DFT results

lead(IV) fluoride (space group I4$_1$/amd) was studied in G0W0 from r²SCAN, where its theoretical band gap by G0W0 equals 3.91 eV.
LiGaGeO4 (space group P4122) was studied in G0W0 from r²SCAN, where its theoretical band gap by G0W0 equals 5.75 eV.
PbTiO$_4$ (space group P$\bar{4}$2$_1$m) was studied in G0W0 from r²SCAN, where its theoretical band gap by G0W0 equals 2.22 eV.
Within G0W0 from r²SCAN, Tl$_2$AlTeI$_3$ (space group P$\bar{1}$) is found to have a theoretical band gap by G0W0 of 3.01 eV.
silver gallium germanium sulfide (space group I$\bar{4}$) was studied in G0W0 from r²SCAN, where its theoretical band gap by G0W0 equals 3.31 eV. When AgGaGeS4 (Fdd2) is measured, the band gap is 2.95 eV.
Within G0W0 from r²SCAN, diamond (carbon) is found to have a theoretical band gap by G0W0 of 5.76 eV. As measured, it has a band gap of 5.5 eV (diamond, 300 K).
ZnAl$_2$Se$_3$S (space group R$\bar{3}$m) was studied in G0W0 from r²SCAN, where its theoretical band gap by G0W0 equals 3.09 eV.
Within G0W0 from r²SCAN, MgSnI$_4$ (space group P$\bar{3}$1m) is found to have a theoretical band gap by G0W0 of 3.49 eV.
Within G0W0 from r²SCAN, TlZn$_2$Ga$_3$S$_8$ (space group P$\bar{4}$) is found to have a theoretical band gap by G0W0 of 3.04 eV.
defect chalcopyrite zinc indium selenide was studied in G0W0 from r²SCAN, where its theoretical band gap by G0W0 equals 2.22 eV. Experiment gives it a band gap of 1.82 eV (defect chalcopyrite, photoelectric).
NaInGeO$_4$ (space group Pnma) was studied in G0W0 from r²SCAN, where its theoretical band gap by G0W0 equals 4.94 eV.
Within G0W0 from r²SCAN, TiP2O7 (space group P21) is found to have a theoretical band gap by G0W0 of 5.73 eV.
Within G0W0 from r²SCAN, α-niobium oxide phosphate is found to have a theoretical band gap by G0W0 of 5.75 eV.
tetragonal lead(II) titanate (space group P4mm) was studied in G0W0 from r²SCAN, where its theoretical band gap by G0W0 equals 3.35 eV.
HgZn$_2$F$_6$ (space group P$\bar{3}$1m) (against: GaN) was studied in G0W0 from r²SCAN, where its theoretical band gap by G0W0 equals 5.48 eV.
CsSbO$_3$ (space group R$\bar{3}$) was studied in G0W0 from r²SCAN, where its theoretical band gap by G0W0 equals 4.88 eV.